Computed values

When C on Si's site near the interface of nitrided SiO2 on the polar faces of 4H-SiC (3.9 Å into the 4H-SiC from interface 2, the C face, (000-1), of 4H-SiC against nitrided SiO2, at a site bonded to 4 C) is calculated with TASK (remark: one site in one model; a metastable level in HSE06; the same calculation in HSE06 missed its lab check), the E_t − E_v (-1/-2), 4H-SiC is 2.65 eV.
We ran r2SCAN+rVV10//rev-vdW-DF2 on the reaction Ru(CH2CHCHCH2)(PhEt)* + O* → Ru(CH2CHCHCH)(PhEt)* + OH* on Ru(0001) precovered with 5.0 O per nm² (1.59 nm² cell, PhEt: ethylbenzene) (remark: the same calculation in rev-vdW-DF2 missed its lab check on clean surfaces' barriers; the clean surface's cell may differ in width) and found that its transition-state energy relative to that on the clean surface, both referenced to the gas phase is 1.36 eV.
When a shorted metal-ferroelectric-metal structure of Pca2_1 Hf0.5Zr0.5O2(001) with W(110) as top and bottom electrodes (8 cation planes thick, ordered alloy, bcc W strained to fit the film, abrupt single-domain model, polarization counted from cubic fluorite, with Mo in place of the metal of the electrode's first plane at its top interface, polarized away from the top interface, planes counted from the interface that the polarization points away from) is calculated with r2SCAN+rVV10 (remark: not checked against measurements), the g(E_F) for cation layer 7 is 0.0084 per eV per cation and the g(E_F) for cation layer 8 is 0.21 per eV per cation.
When CHCO* dissociation to CHC* + O* at the (100) surface of rhodium is calculated with optB88-vdW//rev-vdW-DF2 (remark: not checked against measurements), the reaction energy with each species adsorbed separately is -0.08 eV.
When the reaction In-O + NH3 → In-NH2 + H-O of one molecule with one In-O bond in glassy In2O3 (reaction at one typical 2.16 Å bond, where the attacked In has 6 O ligands and the departing O binds 4 In at 100°, 110° and 127° to that bond) is calculated with transition-state theory on r2SCAN+rVV10 (remark: not checked against measurements; a learned potential made the glass; other bonds change too; may be several orders of magnitude too high; the search is unsure in glasses with a metal; no tunnelling or back reaction), the log₁₀ k_eff (effective rate per bond in s⁻¹, equilibrium with 1 bar gas, 25 °C) is -39.6.
When RuCl4 on Al/Ru-terminated RuAl(110) is calculated with rev-vdW-DF2, the ZPE change on adsorption is 0.05 eV, the net Bader charge of the adsorbate is -1.50 e, the ΔΦ upon adsorption (1 adsorbate per 1.01 nm²) is 0.40 eV and the highest-frequency harmonic mode of the adsorbate is 301 1/cm.
When a surface Ti atom (bonded to 5 N, and to Cl of the adsorbate; level with the adsorbate-free surface's top heavy atom; one of 3 alike) beside intact adsorbed WOCl4 on clean (100) surface of TiN (at a coverage of 0.86/nm²) is calculated with RPBE ΔSCF on r2SCAN+rVV10 geometries (remark: its lab check passed, but had no case like this; its calibration, in a metal, may not carry over), the BE(Ti 2p3/2) relative to the Fermi edge with single-line experimental calibration is 455.01 eV.
When an interstitial Na atom neighboring substitutional C in elemental silicon (Si) (μ_tot(q = 0) = 1 μB, μ_tot(q = -1) = 0 μB) is calculated with hybrid DFT (HSE06) (remark: one charge is never the lowest (negative U); the pair isn't bound at some charges), the ε(0/-1) − E_v is 0.72 eV and the E_c − ε(0/-1) is 0.42 eV.